Computed values

Compound & Case & Method & Remark & Formation energy of the added H (relative to H2 at 0 K, uncorrected) [eV] \\
\hline
a shorted capacitor of polar (Pca21) Hf0.5Zr0.5O2 (111) between Ru(0001) electrodes & 6 cation planes thick, ordered alloy, hcp Ru strained to fit the film, abrupt single-domain model, polarization counted from cubic fluorite, polarized from bottom to top, with one added H atom just above cation plane 4 from the bottom (by its place in the cubic fluorite), one per 45 Å², neutral cell & LDA on r²SCAN+rVV10 geometries & not checked against measurements & 0.42 \\